Computed values

formula & symmetry & case & method & remark & result & experiment \\
\hline
cassiterite (SnO$_2$) & - & -1.6% (001) biaxial strain & PBE+D3(BJ) & - & mean electron mass 0.17 electron masses & unstrained SnO2 (P42/mnm): electron mass = 0.3 m_e (density-of-states) \\
HfZrO$_4$ & Pc & -1.5% (001) biaxial strain & PBE & - & lattice constant a 5.089 Å; lattice constant b 5.139 Å; lattice constant c 5.419 Å; density 7.919 g/cm³; mean distance to the nearest neighbour 2.065 Å; shortest distance from Zr to its first shell of neighbours 2.030 Å & - \\
CdZn3S2Se2 & R3m & -1.2% biaxial strain in the (11-20) plane & MACE-MPA-0 (machine-learned potential) & - & volume 23.1 Å³ per atom & - \\
W$_2$MoS$_3$Se$_3$ & - & freestanding sheet, uniaxial strain of -1.2% in the sheet plane, transverse to the shortest primitive vector & GFN1-xTB (tight binding) & - & calculated band gap 1.93 eV & - \\
In4As3N & P-43m & - & MACE-MPA-0 (machine-learned potential) & - & volume 25.4 Å³ per atom & - \\
InGa$_2$Al$_3$P$_6$ & Pm & - & PBEsol & - & energy of formation -0.45 eV per atom & - \\
AsPS$_3$ & C2/m & - & optB88-vdW & - & lowest optical phonon at the zone centre (negative if imaginary) -92.65 cm⁻¹ & - \\
KCuSeO6 & P312 & at 12 GPa & PBE & doubtful & calculated smallest direct gap 0.818 eV & - \\
NbW$_3$Se$_8$ & Pmm2 & uniaxial strain ε = -2% along [100] & optB88-vdW & - & density of states within about 0.4 eV of the Fermi level 0.266 states/eV per atom & - \\
ScInO$_3$ & R-3 & +1% (0001) biaxial strain & PBEsol & without LO-TO splitting & top optical phonon 590 cm⁻¹ & - \\
K$_2$LiBiCl$_6$ & P4/mmm & - & PET-OMat-S (machine-learned potential) & - & elastic constant C11 58.42 GPa; elastic constant C12 9.22 GPa; elastic constant C13 8.17 GPa; elastic constant C33 18.78 GPa; elastic constant C44 -1.66 GPa & - \\
CuGaCd & Pmmm & - & LDA & - & density of states within about 0.2 eV of the Fermi level 0.307 states/eV per atom; mean Fermi velocity 10.60 10⁵ m/s & - \\